First-principles data

compound & symmetry & case & theory & result \\
\hline
La3Mg3Ni2Al (10-12) & P-62m, No. 189 & no spin & DFT (PBEsol) & surface energy 0.9 J/m2 \\
CuMgO2 & Cmme & - & r²SCAN+U & highest magnetic moment on any atom 0.62 μ_B; volume magnetization μ0M 0.00 T; energy of the lowest non-ferromagnetic order relative to the ferromagnetic state -101 meV per magnetic atom \\
InSb3S6 & Cmc2_1, No. 36 & - & r²SCAN+rVV10 & self-trapped hole level depth 0.61 eV; energy gain upon hole self-trapping 0.19 eV \\
CsAgHfSe2S & P2_1/m, No. 11 & - & r²SCAN+rVV10, harmonic & lowest zone-center optical phonon frequency from r2SCAN (imaginary modes shown as negative) 43 cm^-1; ω_max(Γ) (r2SCAN, no LO-TO splitting) 298 cm^-1; softest cell-doubling zone-boundary phonon in r2SCAN (imaginary frequencies given as negative) 23 cm^-1; r²SCAN minimum phonon frequency (negative if imaginary, otherwise set to 0) 0 cm^-1; highest frequency in the r²SCAN phonon dispersion 317 cm^-1; avg. phonon freq. (DFT, r2SCAN) 134 cm^-1 \\